Calculated properties

## w-BAs
DFT (r2SCAN) results
modulus of rigidity: 139 GPa
tensile modulus: 314 GPa
lab value: BAs (cubic, F-43m): Young's modulus 388 GPa (single crystal); BAs (zincblende, F-43m): shear modulus 128 GPa (single crystal, averaged)

## HfTi2Mo (F-43m, No. 216)
DFT (PBEsol) results
modulus of rigidity: 19 GPa
tensile modulus: 55 GPa

## In2GeO2N2 (Imma, No. 74)
r2SCAN+rVV10 results
modulus of rigidity: 92 GPa
tensile modulus: 238 GPa

## NaLi2Ga9Sn3P12 (P3m1)
r2SCAN+rVV10 results
modulus of rigidity: 32 GPa
tensile modulus: 82 GPa

## SrCa2Pt2Zn2P4 (P-3m1, No. 164)
DFT (r2SCAN) results
modulus of rigidity: 44 GPa
tensile modulus: 112 GPa

## Mg12GaP3N4 (P4/mmm, No. 123)
DFT (r2SCAN) results
modulus of rigidity: 70 GPa
tensile modulus: 168 GPa

## Ba2SiSb4 (P-1)
DFT (r2SCAN) results
modulus of rigidity: 18 GPa
tensile modulus: 45 GPa

## LuNiC2 (Amm2, No. 38)
DFT (r2SCAN) results
modulus of rigidity: 109 GPa
tensile modulus: 272 GPa

## Cr3CN2 (P4/mmm, No. 123)
DFT (r2SCAN) results
modulus of rigidity: 133 GPa
tensile modulus: 326 GPa

## CaDy3Ni6P6O2 (P4mm, No. 99)
DFT (r2SCAN) results
modulus of rigidity: 57 GPa
tensile modulus: 148 GPa

## marcasite-type OsTe2
r2SCAN+rVV10 results
modulus of rigidity: 87 GPa
tensile modulus: 215 GPa

## ZnIn2O2F4 (P42/mnm)
r2SCAN+rVV10 results
modulus of rigidity: 36 GPa
tensile modulus: 99 GPa

## Ga3Al7Se15 (Cc, No. 9)
DFT (r2SCAN) results
modulus of rigidity: 23 GPa
tensile modulus: 57 GPa

## CsAl3SnSb2 (Ama2)
DFT (r2SCAN) results
modulus of rigidity: 19 GPa
tensile modulus: 49 GPa

## AlAs (Pbam)
DFT (r2SCAN) results
modulus of rigidity: 39 GPa
tensile modulus: 98 GPa
lab value: AlAs (F-43m): shear modulus 44 GPa, Young's modulus 116 GPa

## Ir4Sb9As3 (R3, No. 146)
r2SCAN+rVV10 results
modulus of rigidity: 74 GPa
tensile modulus: 184 GPa

## BeWO(PO4)2 (P2/c, No. 13)
DFT (r2SCAN) results
modulus of rigidity: 41 GPa
tensile modulus: 92 GPa

## Ni2Zr3S6 (P31m, No. 157)
r2SCAN+rVV10 results
modulus of rigidity: 52 GPa
tensile modulus: 132 GPa

## NiGe2SiO7 (P1, No. 1)
r2SCAN+U results
modulus of rigidity: 84 GPa
tensile modulus: 216 GPa

## CaThV2O8 (I-4, No. 82)
r2SCAN+U results
modulus of rigidity: 55 GPa
tensile modulus: 144 GPa

## Gd3O3N (P-31m, No. 162)
DFT (r2SCAN) results
modulus of rigidity: 52 GPa
tensile modulus: 136 GPa

## Sc2HfC2 (P-3m1, No. 164)
r2SCAN+D4 results
modulus of rigidity: 71 GPa
tensile modulus: 176 GPa

## Ti3O4 (Pnma, No. 62)
DFT (r2SCAN) results
modulus of rigidity: 166 GPa
tensile modulus: 413 GPa

## B2 InTe
r2SCAN+rVV10 results
modulus of rigidity: 6 GPa
tensile modulus: 18 GPa